Computed values

Within r2SCAN+U, the (001) face of VTiInF6 (space group C2/c) (top layer a half-occupied layer of In, then 3 F) is found to have a lowest empty surface level below the bottom of the conduction band of 0.13 eV and a mean tensile surface stress (τ11 + τ22)/2 of 0.3 N/m.

The (10-10) face of AgCaSb (space group P63mc) (top layer a half-occupied layer of Ca, then AgSb) was studied in r2SCAN+rVV10, where its lowest empty surface level below the bottom of the conduction band equals 0.10 eV and its mean tensile surface stress (τ11 + τ22)/2 equals -1.0 N/m.

Within r2SCAN+rVV10, the (101) face of chalcopyrite ZnSiSb2 (top layer a half-occupied layer of Sb, then Zn, Sb and Si) is found to have a lowest empty surface level below the bottom of the conduction band of 0.34 eV and a mean tensile surface stress (τ11 + τ22)/2 of 1.6 N/m.

Within r2SCAN meta-GGA, the (100) surface of Ba3Ga3N5 (space group C2/c) (ending in Ba over Ba and 2 N) is found to have a lowest empty surface level below the bottom of the conduction band of 0.66 eV and a mean tensile surface stress (τ11 + τ22)/2 of 1.4 N/m.

The (100) surface of Nb2Pd3S8 (space group Pbam) (ending in S over Pd, S, S, Nb and S) was studied in r2SCAN meta-GGA, where its lowest empty surface level below the bottom of the conduction band equals 0.12 eV and its mean tensile surface stress (τ11 + τ22)/2 equals -0.1 N/m.

The (010) face of lammerite (Cu3As2O8) (top layer 2 O, then Cu) was studied in r2SCAN meta-GGA, where its lowest empty surface level below the bottom of the conduction band equals 0.23 eV and its mean tensile surface stress (τ11 + τ22)/2 equals 1.0 N/m.

Within r2SCAN+rVV10, the (010) face of Cu2SiTe3 (space group Cc) (top layer CuSiTe2, then Cu2Te2) is found to have a lowest empty surface level below the bottom of the conduction band of 0.19 eV and a mean tensile surface stress (τ11 + τ22)/2 of 0.7 N/m.

The (001) surface of CoB4O7 (space group Cmcm) (ending in half a plane of O over half a plane of B, half a plane of O and CoB2O3) was studied in r2SCAN+U, where its lowest empty surface level below the bottom of the conduction band equals 0.25 eV and its mean tensile surface stress (τ11 + τ22)/2 equals -1.1 N/m.

Within r2SCAN+rVV10, the (110) face of TaAg3Te2Se2 (space group Cmm2) (top layer a half-occupied layer of Ag, then Te) is found to have a lowest empty surface level below the bottom of the conduction band of 0.18 eV and a mean tensile surface stress (τ11 + τ22)/2 of 0.1 N/m.

The (11-20) face of AlZnPS (space group R3m) (top layer AlZnPS, then AlZnPS) was studied in r2SCAN meta-GGA, where its lowest empty surface level below the bottom of the conduction band equals 0.29 eV and its mean tensile surface stress (τ11 + τ22)/2 equals 0.4 N/m.

The (10-1) face of larnite (Ca2SiO4) (top layer 2 O, then O) was studied in r2SCAN meta-GGA, where its lowest empty surface level below the bottom of the conduction band equals 1.01 eV and its mean tensile surface stress (τ11 + τ22)/2 equals -0.2 N/m.

The (001) face of Ga2Ba3N4 (space group Pnna) (top layer 3 Ba, then 2 N) was studied in r2SCAN meta-GGA, where its lowest empty surface level below the bottom of the conduction band equals 0.89 eV and its mean tensile surface stress (τ11 + τ22)/2 equals 1.5 N/m.